When Zn substituting for Ga in ScCu2GaO4 (space group P-3m1) (1 in 4) is calculated with r2SCAN, the total spin moment per cell is 1 μ_B and the largest local spin magnetic moment μ_spin is 0.119 μ_B. We ran PBE on In_Ni in NiZrF6 (space group Fm-3m) (1 in every 4 substituted) and found that its total spin moment per cell is 5.057 μ_B and its largest local spin magnetic moment μ_spin is 1.481 μ_B. We ran rev-vdW-DF2 on neutral Vac_Hf (site 2 of 3) in Hf3S5Se (space group P3m1) (supercell size: 36 atoms) (remark: doubtful: the moment doesn't fit the electron count, so bands are partly filled on this k-mesh) and found that its total spin moment per cell is 1.621 μ_B and its largest local spin magnetic moment μ_spin is 0.178 μ_B. When Bi substituting for Ti (site 2 of 2) in HfTi2VO8 (space group Cmm2) (1 in 4) is calculated with HSE06, the total spin moment per cell is 1 μ_B and the largest local spin magnetic moment μ_spin is 0.968 μ_B. When Sb_Ge in ordered Sn0.5Ge0.5S2 (space group I41/a) (1 in every 10 substituted) is calculated with PBE0 (remark: doubtful), the total spin moment per cell is 1 μ_B. When neutral Zn_Sn in ZnSnO3 (space group R32) (supercell size: 40 atoms) is calculated with PBE+U, the total spin moment per cell is 2 μ_B and the largest local spin magnetic moment μ_spin is 0.229 μ_B. We ran PBEsol on neutral Vac_Nb in BNbO4 (space group I41/amd) (supercell size: 36 atoms) and found that its total spin moment per cell is 5 μ_B and its largest local spin magnetic moment μ_spin is 0.441 μ_B. We ran AM05 on N substituting for O (next to 2 Hf and 1 Sn) in HfSnO4 (space group I41md) (12.5% N) and found that its total spin moment per cell is 1 μ_B and its largest local spin magnetic moment μ_spin is 0.823 μ_B.